According to TASK on r2SCAN geometries, 4H-SiC (P63mc) with Bi on 0.781% of the Si sites (3.8×10²⁰ cm⁻³) (periodic array of neutral dopants, site beside 4 C (quasi-cubic), at the undoped r2SCAN lattice, site symmetry 3m, no spin-orbit coupling) (remark: not checked against measurements; another form is close in energy, and other methods may prefer it) has a mean energy of the minority-spin Bi s level in the conduction band (above the valence band edge) of 2.99 eV, a bottom of the minority-spin Bi s level in the conduction band (above the valence band edge) of 2.72 eV, a top of the minority-spin Bi s level in the conduction band (above the valence band edge) of 3.14 eV, a filling of the minority-spin Bi s level in the conduction band of 5 % and a share on Bi of the minority-spin Bi s level in the conduction band of 28 %.